Crystal & Symmetry & Case & Theory & Work function φ [eV] \\
\hline
AlZr$_{4}$ & I4/m & (110) face, 19.8-Å-thick slab & PBEsol & 3.43 \\
AlCu$_{3}$Co & I4mm & (110) face, 7.5-Å-thick slab & HSE06 & 4.45 \\
ordered SrNi$_{2}$Ge$_{0.5}$Si$_{0.5}$ & P$\bar{3}$m1 & (10$\bar{1}$0) face, 10.5-Å-thick slab & GAM & 3.32 \\
Al$_{3}$Zr$_{2}$ & Fdd2 & (100) face, 9.6-Å-thick slab & N12 & 3.66 \\